First-principles data

When the reaction P=O + HCl → P(Cl)-OH of one molecule with one P=O bond in glassy phosphosilicate network of composition Si32P4O74 with 0.125 P atoms per Si (for one 1.45 Å P=O bond chosen for a low-energy transition state, attacked P bonded to 4 O, double-bonded O to 1 P) is calculated with rev-vdW-DF2 on r2SCAN+rVV10 geometries (remark: barely checked against measurements; the glass is a bond-switching model; probably about 0.2 eV too low, to judge by coupled cluster on molecules; the highest of 2 saddles), the transition-state energy (relative to the free gas and the empty glass) is 0.69 eV and the activation barrier (from the molecule's lowest state beside the bond) is 0.94 eV.